| formula | space group | system | method | remark | net spin magnetic moment per cell [μB] | maximum spin magnetic moment on a single atom [μB] |
|---|---|---|---|---|---|---|
| monoclinic In<sub>6</sub>NP<sub>5</sub> | P2, monoclinic | neutral In vacancy defect (next to 1 N), 24-atom supercell | B3LYP | doubtful | 0.000 | 0.006 |
| WMo3S8 | P-6m2 | Re substituting for Mo (site 1 of 2), 11.1% Re | PBE+D3(BJ) | doubtful | 0.432 | 0.178 |